| Crystal | System | Functional | Remark | E_a for permeation (highest transition state on the easiest route through the glass vs. the free gas) [eV] | Energy barrier for diffusion along the easiest path through the glass (highest point minus lowest-energy site) [eV] |
|---|---|---|---|---|---|
| amorphous SiO2 | one Kr atom, at one cell's bottleneck, in a ring of 9 Si and 9 O atoms, centred 2.18 Å from the nearest atom of the undisturbed glass, closest contact Kr to O 2.70 Å | PBE0-D3(BJ) on r²SCAN+rVV10 geometries | not checked against measurements; a learned potential made the glass | 1.63 | 2.00 |